According to DD-RSH-CAM, a Ti interstitial in ordered AlSb0.75As0.25 [No. 215] (an ordered alloy) has a nearest-neighbor Ti-Al distance (charge state +2) of 2.83 Å.